PBEsol+D3 predicts that the (100) surface of In4GaAs5 (I-4) (19.0 Å film) has a VBM depth below vacuum of 4.59 eV.